At the r2SCAN meta-GGA level, an In atom (bonded to 5 O; 3.03 Å from the defect) at interstitial H (charge -1; as H on metal; nearest metals Zn at 1.6 Å, In at 1.9 Å, In at 3.0 Å, Zn at 3.3 Å and Zn at 3.3 Å) in a-In–Ga–Zn–O with cation ratio In:Ga:Zn = 2:2:1 (remark: such values missed their lab check, which had only other elements; a learned potential made the glass; usually not the lowest form at this charge; includes a lasting rearrangement of the glass) shows a quadrupole coupling C_Q of ¹¹⁵In of 322 MHz and a field-gradient asymmetry η of 0.34.
According to r2SCAN meta-GGA, polar orthorhombic (Pca21) ZrO2 with Y on 6.25% of the cation sites and compensating vacancies on 1.56% of the O sites, with the dopants filling adjacent cation planes in turn, normal to the polar phase's b axis (stress-free, Zr30Y2O63 cell) has a lattice constant a of 5.298 Å, a lattice constant b of 5.088 Å and a lattice constant c of 5.123 Å.
According to r2SCAN meta-GGA, the O_i-O_i complex in diamond cubic Si (space group Fd-3m) (charge 0, Cs symmetry, atom: one of the defect's two O, with 2 Si as neighbours) has an on-site force constant (stiffest axis, with all other atoms held) of 54.7 eV/Å², an on-site force constant (middle axis, with all other atoms held) of 8.45 eV/Å² and an on-site force constant (softest axis, with all other atoms held) of 2.18 eV/Å².
At the r2SCAN meta-GGA level, interstitial O next to interstitial O in diamond-cubic Ge (space group Fd-3m) (at the measured lattice, charge 0) (remark: such values missed their lab check; one k-point can split like atoms by about 0.3 eV) shows an initial-state Ge 2p binding-energy shift from the perfect crystal (mean over 2 atoms 4.1 Å from the defect's centre) of 0.04 eV, an initial-state Ge 2p binding-energy shift from the perfect crystal (mean over 2 atoms 4.2 Å from the defect's centre) of -0.13 eV, an initial-state Ge 2p binding-energy shift from the perfect crystal (mean over 2 atoms 4.4 Å from the defect's centre) of 0.01 eV and an initial-state Ge 2p binding-energy shift from the perfect crystal (one atom 5.7 Å from the defect's centre) of -0.23 eV.
At the rev-vdW-DF2 level, the reaction Ru(C6H6)(chd)* → Ru(chd)* + C6H6* on Ru(0001) precovered with 1.3 chd per nm² (1.59 nm² cell, chd: 1,3-cyclohexadiene) (remark: this method missed its lab check on clean surfaces' barriers; the search may have missed a lower arrangement of the layer; the path may rise further; only an estimate, as no saddle converged) shows an activation barrier from the adsorbed reactant of 0.94 eV.
At the ωB97M-V//ωB97X-D3(BJ) level, the gas-phase dissociation MoCp(NH2)⁺ → Mo(NH2) + Cp⁺ (remark: not checked against measurements; a structure keeps a stray imaginary mode) shows a dissociation energy at 0 K of 6.18 eV.
According to DFT (PBEsol), site-exchange disorder in Al6 Re1 (space group Cmcm) (long-range atomic order 0.00, ordered limit 1, random limit 0) (remark: the perfect host distorts too; the lattice partly rebuilt itself on relaxing; a cell changed shape, which a film might not allow; not fully relaxed) has a density of 5.06 g/cm³ and a volume change from the perfect crystal with as many sites (uncertain by 0.5 points or more) of 1.6 %.
According to RPBE, the C_Si defect in fluorite-type CoSi2 (remark: not checked against measurements) has a relaxation volume of -6.6 Å³, a slope of the formation energy with tensile biaxial strain in the (001) plane of 53 meV/% and a slope of the formation energy with tensile strain under uniaxial stress along [100] of 16 meV/%.
According to DD-r²SCAN, the Vac_P defect in zinc-blende InP (space group F-43m) (spin magnetic moments of 1 and 0 μB in charge states +2 and +1, respectively) (remark: one charge is never the lowest (negative U); one vibration describes it poorly; from an extrapolated curve; such barriers missed their lab check, and real ones can be far lower) has a Marcus capture barrier (hole capture at charge +1) of 0.12 eV.
At the optB86b-vdW level, 3R-stacked bilayer MoSe2 (AbA BcB) (εxx = εyy = -4%, atomic planes listed from the bottom, A/B/C for anions and a/b/c for cations) (remark: not checked against measurements; sensitive to the choice of valence shells) shows an interlayer spacing between the facing atomic planes of 3.247 Å.
At the harmonic transition-state theory on rev-vdW-DF2 level, SiH2I2* → SiH2I* + I* on the Si-terminated NbSi2(10-12) surface (remark: this method missed its lab check on barriers; a bond is so stretched that an adsorbate may be little more than its pieces; it probably has a faster way to split) shows a log10 of the backward rate constant in s⁻¹ (300 °C, per site at unit coverages) of 5.3.
According to r²SCAN+rVV10, the reaction Pb (adatom) + Si (top layer) → Pb (top layer) + Si (adatom) (an adatom's exchange into the top layer) on clean Si(001)-(2×1) surface (A = 2.36 nm² per surface cell) has a zero-point correction to the reaction energy of 0.00 eV.
At the BEEF-vdW on rescaled rev-vdW-DF2 geometries level, Zn in place of one Si atom 4.4 Å below the Si-terminated tetragonal MoSi2(112) surface (remark: the same calculation in rev-vdW-DF2 missed its lab check on pure metals) shows a substitution energy (Zn taken from solid Zn, Si returned to solid Si) of 1.27 eV.
At the DFT (PBEsol) level, w-Al0.67Sc0.33N:B with B at 8.33% of cation sites (film orientation (0001), +2% biaxial strain, Al28Sc16B4N48 simulation cell, one quasi-random structure) (remark: the same calculation in r2SCAN+rVV10 missed its lab check) shows an electromechanical coupling kt² of 31.8 %.
According to r²SCAN+rVV10, w-ZnO:Cd with Cd at 25% of cation sites (film orientation (0001), +1% biaxial strain, Zn36Cd12O48 simulation cell, one quasi-random structure) has a volume per cation site of 25.49 Å³, a c/a ratio of 1.562, a mean internal parameter u of 0.3888 and a mean in-plane stress (positive if tensile) of 1.7 GPa.
At the DFT-LDA level, a monolayer of GeS isostructural with SnS (at +1% biaxial strain, in a form with the cell's two metals shifted opposite ways, on the polar form's lattice) (remark: not checked against measurements) shows an energy relative to the polar form of 95.43 meV per 4-atom cell.